First-principles data

Task: estimate the HSE06@PBE result for CdSnO2 (P4mm) (on the lattice of ZnSnO2).
Answer: calculated smallest direct gap 1.538 eV